| compound | case | theory | remark | result |
|---|---|---|---|---|
| Ge(111) covered by 1 ML Br (one per top Ge atom) | etch step Cl2(g) → Cl (on a further Br) + Cl (on a further Ge), with the surface's Ge-Br parted, which frees BrCl (the first reaction of Cl2 near the Ge-Ge back bond of (*Ge)3GeBr), 1.25 nm² slab cell | HSE06-D3(BJ)//r2SCAN+rVV10 | r2SCAN+rVV10 missed its lab check on barriers; another bond may react more easily | energy barrier from the adsorbed state 2.58 eV; TS energy relative to separated reactants 2.39 eV; reverse activation barrier, E_a,rev 2.86 eV; overall barrier (largest rise from any state to a later one) 2.58 eV |
| SiO2 (amorphous, F coverage 4.1 nm⁻²) | etch step (*O)3SiF + CH3F(g) → (*O)2SiF2 + *OCH3 (CH3F breaking the Si-O back bond), at the silicon atom that originally has one 1.56 Å Si-F bond and 1.61, 1.62 and 1.64 Å Si-O bonds, losing the 1.61 Å bond, 1.45 nm² per cell | RPBE//r2SCAN+rVV10 | r2SCAN+rVV10 missed its lab check on barriers; one patch of a glass that a learned potential made; one site of one small amorphous model; other bonds change too; the surface is metastable, as it has a lower form | activation energy E_a with respect to the adsorbed reactant state 2.74 eV; barrier height relative to the separated reactants 2.95 eV; reverse activation barrier 1.46 eV; overall energy barrier (largest rise from any state to a later one) 2.95 eV |
| hydroxylated monoclinic HfO2(-111), with 2.3 terminal OH and 2.3 bridging OH per nm² | reaction O-H* + CoCp(CO)2 → O-Co(CO)2* + CpH (first ligand exchange), 1.31 nm² cell | r2SCAN+rVV10 | this method missed its lab check on barriers; a spin crossing wasn't calculated; its electronic state is in doubt; the barrier may be largely the molecule's release from another site | energy barrier measured from the adsorbed state 1.43 eV; transition state energy with respect to the isolated reactants 0.37 eV; E_b,rev from an intermediate state 0.53 eV |
| clean GaAs(110) with its in-plane lattice constants changed by +1.5% | reaction AsH3(g) → AsH2* + H* (dissociative adsorption; AsH2 goes to the Ga atom and H to the As atom) at two bonded surface atoms (bare Ga and bare As), in-plane supercell area 1.39 nm² | r2SCAN+rVV10 | this method missed its lab check on barriers | energy barrier measured from the adsorbed state 1.15 eV; transition state energy with respect to the isolated reactants 0.48 eV; barrier for the reverse reaction 1.25 eV |
| H-terminated GaN(0001) apart from the reaction site | reaction H2O(g) + CH3* → OH* + CH4(g) (exchange with a surface group; the molecule's H atom bonds to the surface group's C atom, and the rest of the molecule stays on the surface) at a surface Ga atom, 0.75 ML H coverage, H on an adjacent Ga, 1.05 nm² surface cell | RPBE//r2SCAN+rVV10 | not checked against measurements | energy barrier measured from the adsorbed state 0.88 eV; transition state energy with respect to the isolated reactants 0.20 eV; E_a,rev (from adsorbed products) 0.61 eV |
| hydrogenated amorphous silicon (a-Si:H) containing 10% hydrogen (H12Si108 supercell) | reaction Si-H + HBr → Si-Br + H2 of one molecule with one Si-H bond, d(Si–H) = 1.49 Å, site selected for a low-lying TS, Si attacked (Si–H 1.49 Å, Si–Si 2.37, 2.42, 2.48 Å), H leaving (bonded to 1 Si) | r2SCAN+rVV10 | barely checked against measurements; a learned potential made the glass; other bonds change too; probably about 0.2 eV too low, to judge by coupled cluster on molecules; the highest of 3 saddles; a higher saddle may lie on the way; the gap nearly closes, so one determinant may be unreliable | ΔE‡ relative to the molecule's lowest minimum beside the bond 0.43 eV |
| Si(100)-2×1 with both atoms of every dimer capped by a single H | reaction Si-H* + Co(iPr-amd)2 → Si-Co(iPr-amd)* + HiPr-amd (ligand exchange on a hydrogen-ended surface; iPr-amd = N,N'-diisopropylacetamidinato), in-plane supercell area 1.18 nm² | r2SCAN+rVV10 | not checked against measurements; crowded by its periodic images | energy barrier measured from the adsorbed state 0.62 eV; E_a,rev (from adsorbed products) 0.86 eV |
| clean ZnO(10-10) (wurtzite) | reaction Si2Cl6 → SiCl3* + SiCl3* (dissociative adsorption; SiCl3 = trichlorosilyl), in-plane supercell area 1.34 nm² | HSE06-D3(BJ)//r2SCAN+rVV10 | r2SCAN+rVV10 missed its lab check on barriers | energy barrier measured from the adsorbed state 0.31 eV; transition state energy with respect to the isolated reactants -1.06 eV; barrier for the reverse reaction 2.13 eV; overall energy barrier (largest rise from any state to a later one) 0.31 eV |
| amorphous Si3N4 with 4.3 F and 4.3 NH per nm² | etch step (*N)SiF3 + HF(g) + H2O(g) → *NH + H2O(g) + SiF4(g) (HF breaking the last Si-N back bond, with H2O as the proton's relay; once the site has reacted with 2 HF), at the Si that starts bonded to F at 1.57, F at 1.57, F at 1.58 and N at 1.68 Å, whose 1.68 Å bond breaks, 1.16 nm² cell | HSE06-D3(BJ)//r2SCAN+rVV10 | r2SCAN+rVV10 missed its lab check on barriers; a higher saddle may lie on the way; its edge-sharing tetrahedra may be unusually reactive; one patch of a glass that a learned potential made; one site of one small amorphous model; the reference surface relaxed to a lower form; the surface is metastable, as it has a lower form | activation energy E_a with respect to the adsorbed reactant state 1.13 eV; barrier height relative to the separated reactants 0.08 eV; E_a,rev (from adsorbed products) 1.58 eV; overall energy barrier (largest increase from any state to a subsequent one, including desorption) 1.24 eV |
| (0001) surface of α-Al2O3, hydroxylated with 5.1 terminal and 5.1 bridging OH per nm² | reaction O-H* + Si2Cl6 → O-Si(SiCl3)Cl2* + HCl (first ligand exchange; SiCl3 = trichlorosilyl), A_cell = 1.37 nm² | HSE06-D3(BJ)//r2SCAN+rVV10 | r2SCAN+rVV10 missed its lab check on barriers; a higher saddle may lie on the way | reaction barrier with respect to the adsorbed initial state 0.16 eV; E_TS relative to the separated reactants -0.52 eV; activation barrier for the reverse reaction, starting from the adsorbed products 0.70 eV; overall energy barrier including desorption (largest rise from any state to a subsequent one) 0.26 eV |
| adsorbate-free monoclinic ZrO2(001) | etch step *OH + *OH → *O + H2O(g) (H2O forming from OH and a neighbouring OH; once the site has reacted with 2 HF), A_cell = 1.07 nm² | RPBE//r2SCAN+rVV10 | not checked against measurements; the initial surface may have a lower form; the surface is metastable, as it has a lower form | reaction barrier 0.83 eV; E_a,rev (from adsorbed products) 0.13 eV |
| bixbyite-structured In2O3 (111) surface without adsorbates | etch step CCl4(g) → CCl3 (near the surface, with no covalent bond to it) + Cl (on 2 In), where the CCl3 is held as a cation (CCl4 breaking its C-Cl bond), A_cell = 1.78 nm² | r2SCAN+rVV10 | not checked against measurements | activation energy E_a with respect to the adsorbed reactant state 0.62 eV; barrier height relative to the separated reactants -0.27 eV; reverse activation barrier 0.22 eV; overall energy barrier (largest rise from any state to a later one) 0.62 eV |
| (111)-oriented Si surface capped with H atoms | reaction Cl(g) + H* → HCl(g) (abstraction by a radical) at a surface Si atom, A_cell = 1.15 nm² | HSE06-D3(BJ)//r2SCAN+rVV10 with a CCSD(T) cluster correction | r2SCAN+rVV10 missed its lab check on barriers; a lower path may exist; a state is metallic, and so sensitive to the k-mesh; its electronic state is in doubt; other bonds change too; the surface has already gained unpaired spins | reaction barrier with respect to the adsorbed initial state 0.96 eV |
| SnO2(110) (rutile) with a fluorinated surface of 4.7 terminal and 4.7 bridging F per square nanometre | etch step *SnF2 + HCl(g) → *SnF2-Cl + H (on 1 O) (HCl splitting its H-Cl bond), initial Sn coordination: O at 2.02, O at 2.02, O at 2.03, O at 2.03, F at 2.08, F at 2.08 Å, lateral cell area 1.29 nm² | r2SCAN+rVV10 | not checked against measurements; may be too low, as electrons may enter the slab's coarsely sampled conduction band; sensitive to the slab's thickness | activation energy E_a with respect to the adsorbed reactant state 1.32 eV; overall energy barrier (largest rise from any state to a later one) 1.32 eV |
| amorphous AlOF | ligand transfer F* + AlH(CH3)2 → H* + AlF(CH3)2, which hands H to a top Al atom (originally bonded to 4 F and 2 O), 1.39 nm² slab cell | RPBE//r2SCAN+rVV10 | r2SCAN+rVV10 missed its lab check on barriers; a higher saddle may lie on the way; a lower path may exist; one site of one small amorphous model; the barrier may be largely the molecule's release from another site; the saddle may be that of another motion; the starting site has a lower form | energy barrier from the adsorbed state 1.43 eV; TS energy relative to separated reactants 0.62 eV; reverse activation barrier relative to the adsorbed products 1.19 eV |
| otherwise H-covered AlN(0001) | reaction H2O(g) + C2H5* → OH* + C2H6(g) (exchange with a surface group; the molecule's H atom bonds to the surface group's C atom, and the rest of the molecule stays on the surface) at a surface Al atom, H on three top atoms in four, a neighbouring Al bears H, 1.00 nm² cell | r2SCAN+rVV10 | not checked against measurements; the surface rearranged as it relaxed | reaction barrier with respect to the adsorbed initial state 1.04 eV; E_TS relative to the separated reactants -1.14 eV; activation barrier for the reverse reaction, starting from the adsorbed products 1.23 eV |
| OH-terminated amorphous Ta2O5 (4.7 OH nm⁻²) | reaction O-H* + O-Hf(C5H5)(NMe2)2* → (O)2Hf(C5H5)(NMe2)* + HNMe2 (later ligand exchange; following O-H* + HfCp(NMe2)3 → O-Hf(C5H5)(NMe2)2* + HNMe2; the grafted Hf is bonded to one O of the surface), A_cell = 1.27 nm² | HSE06-D3(BJ)//r2SCAN+rVV10 | r2SCAN+rVV10 missed its lab check on barriers; a lower path may exist; one patch of a glass that a learned potential made; the starting surface has a lower form | E_a 0.10 eV; activation barrier for the reverse reaction, starting from the adsorbed products 0.80 eV; overall energy barrier including desorption (largest rise from any state to a subsequent one) 1.04 eV |
| unpassivated Cu(111) surface | reaction TaCl5 → TaCl4* + Cl* (dissociative adsorption), in-plane supercell area 0.88 nm² | RPBE//r2SCAN+rVV10 | r2SCAN+rVV10 missed its lab check on barriers | energy barrier measured from the adsorbed state 0.21 eV; transition state energy with respect to the isolated reactants 1.12 eV; barrier for the reverse reaction 0.31 eV; overall energy barrier (largest rise from any state to a later one) 1.12 eV |
| stepped Si(001)-(2×1) with rebonded SB steps, H-terminated except at the reaction site | reaction CH3* + H* → CH4(g) (recombinative desorption) at two neighbouring rebonded atoms at a step's foot (Si-CH3 and Ge-H), in-plane supercell area 4.73 nm² | HSE06-D3(BJ)//r2SCAN+rVV10 with a CCSD(T) cluster correction | r2SCAN+rVV10 missed its lab check on barriers; a state with two lone dangling bonds may have a lower, spin-polarized form | activation energy E_a 3.03 eV |
| adsorbate-free GaSb(110) | etch step (*Cl)(*SbH)GaCl2 → the surface without it + GaCl3(g) (GaCl3 leaving; once the site has reacted with 3 HCl), 1.58 nm² slab cell | RPBE//r2SCAN+rVV10 | not checked against measurements; no saddle was found | energy barrier 0.40 eV |